Task: estimate the r2SCANh result for HfMnO<sub>3</sub> (space group R-3).
Answer: net magnetization 0.00 μB per atom

Task: estimate the r2SCAN meta-GGA result for FeSiTa<sub>4</sub> (space group P4/mcc).
Answer: average volume per atom 16.0 Å^3/atom

Task: estimate the r2SCAN+U+rVV10 result for F<sub>7</sub>TaTi (space group Pnnm).
Answer: calculated band gap 1.14 eV

Task: estimate the r2SCAN meta-GGA result for VMoCoAgZnSi (space group P1).
Answer: calculated density 8.17 g/cc, decomposition energy (negative if stable) 416 meV per atom, cohesive energy 3.92 eV/atom and density of states at the Fermi level 0.61 per eV per atom

Q: What does r2SCAN meta-GGA give for NbO<sub>5</sub>Sc<sub>2</sub> (space group Pnnm)?
A: The net magnetization is 0.00 μB per atom.

Task: estimate the r2SCAN meta-GGA result for MnNb<sub>4</sub>Te<sub>4</sub> (space group P4/m).
Answer: average volume per atom 31.5 Å^3/atom

Task: estimate the r2SCAN meta-GGA result for LaO<sub>3</sub>Sr<sub>2</sub> (space group R-3m).
Answer: calculated density 5.11 g/cc, decomposition energy (negative if stable) 74 meV per atom, cohesive energy 5.62 eV/atom and density of states at the Fermi level 0.17 per eV per atom

Q: What does r2SCAN meta-GGA give for B<sub>2</sub>Ti<sub>3</sub>Y<sub>2</sub> (space group Pmmn)?
A: The calculated density is 4.73 g/cc, the decomposition energy (negative if stable) is 98 meV per atom, the cohesive energy is 5.37 eV/atom and the density of states at the Fermi level is 0.85 per eV per atom.

Q: What does r2SCAN+rVV10 give for FeP3N6 (space group C2)?
A: The maximum atomic magnetic moment μ<sub>max</sub> is 3.70 μB, the magnetisation μ<sub>0M</sub> is 0.00 T and the energy gain of the FM state over the most stable alternative spin configuration is -38 meV per magnetic atom.

Task: estimate the HSE06 hybrid DFT result for AlLa<sub>3</sub>O<sub>9</sub>Sc<sub>2</sub> (space group P-1).
Answer: calculated band gap 5.91 eV

Q: What does r2SCAN meta-GGA give for Fe<sub>5</sub>Y (space group F-43m)?
A: The maximum atomic magnetic moment μ<sub>max</sub> is 3.12 μB, the magnetisation μ<sub>0M</sub> is 1.64 T, the abs(P(E<sub>F</sub>)) is 83 % and the energy gain of the FM state over the most stable alternative spin configuration is 112 meV per magnetic atom.

Task: estimate the r2SCAN+DMFT at 600 K with U = 4 eV and a fixed double counting result for L10 CuNi (space group P4/mmm) (u: 4.0, double counting: fixed, bands: r2scan, kelvin: 600).
Answer: magnetic-ion PDOS normalized to the total DOS at the poorer DMFT gap edge (0 when the gap is absent or determined by a wide band) 0.00 %

Task: estimate the r2SCAN meta-GGA result for iron(III) tantalate (space group Pca2<sub>1</sub>).
Answer: net magnetization 0.00 μB per atom

Task: estimate the r2SCAN meta-GGA result for B<sub>5</sub>Mn<sub>2</sub> (10-10) (space group P6<sub>3</sub>/mmc) (nonmagnetic calculation).
Answer: work function 4.59 eV

Task: estimate the r2SCAN+U result for Mn2GeWO6 (space group R3).
Answer: calculated direct band gap 2.03 eV

Q: What does r2SCAN meta-GGA give for CuGa<sub>2</sub>N<sub>4</sub>V (space group Pc)?
A: The average volume per atom is 11.2 Å^3/atom.